Computed values

Calculations on the reaction N-H* + Hf(NEtMe)4 → N-Hf(NEtMe)3* + HNEtMe (first ligand exchange) on (101) surface of α-cristobalite SiO2 with a surface NH2 density of 4.9 nm⁻² (1.63 nm² supercell) with r2SCAN+rVV10 (remark: the surface is metastable, as it has a lower form) yield a Hf–N distance for the bond formed in the reaction, in the product of 2.06 angstrom.

With r2SCAN+rVV10, we obtain for the reaction HfCl4 → HfCl3* + Cl* (dissociative adsorption) on adsorbate-free GaN(10-10) (0.99 nm² supercell) a Hf–N distance for the bond formed in the reaction, in the product of 2.13 angstrom and a Cl–Ga distance for the bond formed in the reaction, in the product of 2.19 angstrom.

Calculations on the reaction N-H* + Hf(NEt2)4 → N-Hf(NEt2)3* + HNEt2 (first ligand exchange) on β-Si3N4(0001) with 6.0 NH2 and 6.0 NH per nm² (1.50 nm² cell) with r2SCAN+rVV10 yield a Hf–N distance for the bond formed in the reaction, in the product of 2.07 angstrom.

With r2SCAN+rVV10, we obtain for the reaction N-H* + Hf(NEtMe)4 → N-Hf(NEtMe)3* + HNEtMe (first ligand exchange) on Si(100)-(2×1), with one NH2 and one H on each dimer, and every NH2 on the same side of the row (1.18 nm² cell) a Hf–N distance for the bond formed in the reaction, in the product of 2.07 angstrom.